Compound; Symmetry; System; Functional; Remark; Result
amorphous HfO2 with 6.7 OH per nm²; -; "C atom (bonded to 2 H and 2 C; one of 2 alike) of intact adsorbed BuNH2, coverage 0.84 per nm²"; r2SCAN ΔSCF on r2SCAN+rVV10 geometries; "its lab check passed, but had no case like this; one small patch, and a learned potential made the glass"; core-level C 1s binding energy (from the vacuum level of the adsorbate-free surface, calibrated to one measured line) 289.64 eV
bare Cu(111) surface; -; "reaction Et2S → C4H9S* + H* (by C-H scission; Et2S = diethyl sulfide), 10 Pa gas pressure, 0.88 nm² cell"; transition-state theory on rev-vdW-DF2//r2SCAN+rVV10; "this method missed its lab check on sticking probabilities; assumes that the H is carried off"; "log10 of the net rate per site in s⁻¹, ignoring competing reactions (150 °C) -4.1; log10 of the net rate per site in s⁻¹, ignoring competing reactions (250 °C) -3.3; log10 of the net rate per site in s⁻¹, ignoring competing reactions (350 °C) -2.7; log10 of the net rate per site in s⁻¹, ignoring competing reactions (450 °C) -2.2"
the gas-phase dissociative ionization e⁻ + Ti(vinyl)4 → Ti(vinyl)3⁺ + C2H3 + 2 e⁻; -; -; ωB97M-V//ωB97X-D3(BJ); not checked against measurements; thermochemical threshold energy at 0 K 8.75 eV
elementary step CH3NC(CH3)O* + * → CH3NC(CH2)O* + H* on Ru(10-11); -; -; harmonic transition-state theory on r2SCAN+rVV10//rev-vdW-DF2; the same calculation in rev-vdW-DF2 missed its lab check on barriers; "log10 of the forward rate constant in s⁻¹ (200 °C) 8.0; log10 of the forward rate constant in s⁻¹ (300 °C) 8.8; log10 of the forward rate constant in s⁻¹ (400 °C) 9.4; log10 of the backward rate constant in s⁻¹ (300 °C, per site at unit coverages) 5.0"
MoOCl* on Si-terminated Mo3Si(110); -; -; optB88-vdW//rev-vdW-DF2; the same calculation in rev-vdW-DF2 missed its lab check on binding energies; "harmonic free energy of adsorption at 10 Pa (200 °C) -3.64 eV; harmonic free energy of adsorption at 10 Pa (300 °C) -3.35 eV; harmonic free energy of adsorption at 10 Pa (400 °C) -3.07 eV"
α-cristobalite SiO2(101) with a single-silanol density of 4.9 nm⁻²; -; band of the O-H stretch of weakly hydrogen-bonded OH bonded to Si (3 modes per cell) at the reacting site before the step O-H* + Si(nPr)(OMe)3 → O-Si(nPr)(OMe)2* + MeOH, supercell cross-section 1.6 nm²; GGA-PBEsol; such values missed their lab check in r2SCAN+rVV10; harmonic wavenumber (intensity-weighted mean) 3491 cm-1
HCN* dissociation to CH* and N* on HfN(100) with mixed Hf/N termination; -; -; RPBE//rev-vdW-DF2; "not checked against measurements; the program warned about an electronic state"; reaction energy (each species adsorbed separately) 2.03 eV
amorphous multicomponent oxide with In, Ga and Zn cations in a mole ratio of 4:1:1; -; "O atom (bonded to 3 In and 1 Zn; 3.98 Å from the defect) at an O vacancy (charge +2; the missing O was bonded to 3 In and 1 Ga; nearest metals In at 2.2 Å, In at 2.3 Å, In at 2.4 Å, Ga at 2.4 Å and In at 3.1 Å)"; HSE06 on r2SCAN geometries; "such values missed their lab check; a learned potential made the glass"; quadrupole coupling C_Q of ¹⁷O 1.35 MHz
substitutional B at a site 4.6 Å below the Nb(110) surface; -; -; rev-vdW-DF2; this method missed its lab check on pure metals; substitution energy (B taken from gaseous BH3 minus 3/2 H2, Nb returned to solid Nb) 0.14 eV
TiN (100), bare; -; full inhibitor layer of 1,2-ethanedithiol (bound by ethanedithiol → C2H5S2* + ½ H2), surface cell area 1.78 nm², 3.4 molecules nm⁻²; r2SCAN+rVV10; this method missed its lab check on layers' densities and losses; "mean reaction energy per molecule -2.02 eV; reaction energy of putting back the most weakly held molecule -1.91 eV"
NH2/H-terminated Si(100)-(2×1) (one of each per dimer, all NH2 on the same side of the dimer row); -; reaction N-H* + GaMe3 → N-GaMe2* + CH4 (first ligand exchange), slab area 1.18 nm² per cell; rev-vdW-DF2//r2SCAN+rVV10; r2SCAN+rVV10 missed its lab check on barriers; "activation barrier (from the adsorbed state) 1.24 eV; transition-state energy (relative to the separated reactants) 0.33 eV; reverse barrier (from the adsorbed products) 1.87 eV; overall barrier (largest rise from any state to a later one, desorption included) 1.24 eV"
gas-phase reaction Ge(acnac)2 → Ge(acnac) + acnac; -; acnac: 4-methylamino-3-penten-2-onato; ωB97M-V//PBE0-D3(BJ); not checked against measurements; "bond dissociation enthalpy at 298 K 305.5 kJ/mol; Gibbs energy of reaction at 298 K and 1 bar 239 kJ/mol; Gibbs energy of reaction at 500 K and 1 bar 193 kJ/mol; Gibbs energy of reaction at 700 K and 1 bar 148 kJ/mol"
amorphous In-Ga mixed oxide with a molar In-to-Ga ratio of 3:1; -; "O atom (bonded to 2 In and 1 Ga; 3.83 Å from the defect) at interstitial H (charge +1; as a hydroxyl; nearest metals Ga at 2.3 Å, In at 2.6 Å, In at 2.8 Å, In at 3.0 Å and In at 3.0 Å)"; r2SCAN meta-GGA; "such values missed their lab check; a learned potential made the glass"; "quadrupole coupling C_Q of ¹⁷O 5.22 MHz; field-gradient asymmetry η 0.49"
ZrSi; Cmcm; off-center O on Si's site; r2SCAN + defect scattering theory; not checked against measurements; "residual resistivity in the dilute limit (averaged over directions) 31.2 μΩ cm per at.%; residual resistivity in the dilute limit (along a) 36.0 μΩ cm per at.%; residual resistivity in the dilute limit (along b) 34.1 μΩ cm per at.%; residual resistivity in the dilute limit (along c) 23.5 μΩ cm per at.%"
tetragonal (P42/nmc) phase of ZrO2 doped with Ca on 3.12% of cation sites, with 1.56% of the O sites vacant for charge compensation; -; epitaxially strained to the (001) plane of the polar phase at -2% biaxial strain, in its own lowest-energy orientation, single Zr31CaO63 SQS; GGA-PBEsol; the same calculation in r2SCAN+rVV10 missed its lab check; "mean static permittivity (at fixed strain) 39.9; static permittivity normal to the film (at fixed strain, with its fourfold axis in the film's plane) 53.1; lowest principal static permittivity (at fixed strain) 21.0; middle principal static permittivity (at fixed strain) 45.1; highest principal static permittivity (at fixed strain) 53.7"
the reaction SiHI2* → SiI2* + H* on Si-terminated MnP-type RhSi(011) (axes b < a < c); -; -; optB88-vdW//rev-vdW-DF2; the same calculation in rev-vdW-DF2 missed its lab check; activation barrier from the adsorbed reactant 0.36 eV
clean RuAl(110) slab; -; "surface Ru atom (bonded to 6 Al and 4 Ru, and to C and S of the adsorbate; 0.2 Å above the adsorbate-free surface's top heavy atom) beside reacted thiophene (rearranged), coverage = 1.00/nm2"; PBEsol ΔSCF on r2SCAN+rVV10 geometries; "its lab check passed, but had no case like this; other products may be lower"; core-level Ru 3d5/2 binding-energy shift (relative to the substrate's own line) 0.60 eV
reaction Co(Me-amd)2(g) + 2 SiH4(g) → CoSi2(s) + 2 CH3NC(CH3)NCH2(g) + 5 H2(g); -; Me-amd: N,N'-dimethylacetamidinate; RPBE//rev-vdW-DF2; this method missed its lab check, putting depositions too far uphill; "electronic reaction energy 0.07 eV; reaction free energy with each gas at 1 bar (200 °C) -2.51 eV; reaction free energy with each gas at 1 bar (300 °C) -2.95 eV; reaction free energy with each gas at 1 bar (400 °C) -3.41 eV"
gas-phase abstraction Ni(tmeda)Cl2 + H → Ni(CH3N(CH2)CH2CH2N(CH3)CH3)Cl2 + H2; -; tmeda: tetramethylethylenediamine; ωB97M-V//ωB97X-D3(BJ); spin-contaminated; "Eckart tunneling factor at the highest transition state (100 °C) 6.7; Eckart tunneling factor at the highest transition state (200 °C) 2.9; Eckart tunneling factor at the highest transition state (300 °C) 2; Eckart tunneling factor at the highest transition state (400 °C) 1.6"
isolated neutral Nb–Ir diatomic system; -; lowest-lying state found, unrestricted orbitals; scalar-relativistic r2SCAN; -; "expectation value of S² (0.35 Å apart) 1.00; expectation value of S² (0.4 Å apart) 0.26; expectation value of S² (0.45 Å apart) 6.01; expectation value of S² (0.5 Å apart) 6.01; expectation value of S² (0.6 Å apart) 6.01; expectation value of S² (0.7 Å apart) 6.00"
cubic boron nitride; -; Ru substituting for B, defect charge +1, concentration 1e20 cm⁻³, carrier-phonon scattering not included; r2SCAN + T-matrix and Boltzmann transport; "this method missed its lab check on dopants that give free carriers; the defect's scattering is probably a little low"; "lattice thermal conductivity at 300 K (free paths limited by boundaries to 20 nm) 57.4 W/(m K); lattice thermal conductivity at 300 K (free paths limited by boundaries to 100 nm) 144 W/(m K); lattice thermal conductivity at 300 K (free paths limited by boundaries to 1000 nm) 247 W/(m K)"
loss of one H atom from adsorbed CHC to the Mo(110) surface, leaving C2* and H*, at an oxygen precoverage of 14.3 atoms per nm²; -; cell cross-section 1.12 nm^2; rev-vdW-DF2; "this method missed its lab check on clean surfaces' barriers; the surface itself rearranges; the layer rearranges into a higher form than its reference, and a lower one may exist; the search may have missed a lower arrangement of the layer; no saddle, and the path may rise further"; energy of the proposed path's top above the adsorbed reactant 2.15 eV
MoOCl2* dissociation to MoOCl* and Cl* on Mo/Si-terminated t-MoSi2(110); -; -; RPBE//rev-vdW-DF2; this method puts whole depositions too far uphill; reaction energy (each species adsorbed separately) -0.26 eV
non-crystalline Si3N4 with 4.3 surface NH2 and 4.3 surface NH per square nanometer; -; "reaction N-H* + WF6 → N-WF5* + HF at a full inhibitor layer of acetic acid (bound by AcOH + NH2* → C2H3O2* + NH3; 4.3 per nm²), less one molecule per cell,, 10 Pa gas pressure, 1.16 nm² cell"; transition-state theory on HSE06-D3(BJ)//r2SCAN+rVV10; "not checked against measurements; its edge-sharing tetrahedra may be unusually reactive; one patch of a glass that a learned potential made; the slab has a lower form; with estimated vibrations"; "Arrhenius activation energy of the reaction from the adsorbed state (400 °C) 1.22 eV; log10 of the rate constant of the reaction from the adsorbed state in s⁻¹ (400 °C) 4.1; log10 of the reverse rate constant in s⁻¹ (400 °C) 1.0; Arrhenius activation energy of desorption of the gaseous product (400 °C) 0.48 eV; log10 of the rate constant of desorption of the gaseous product in s⁻¹ (400 °C) 11.7; log10 of the reaction probability per collision (400 °C) -8.2"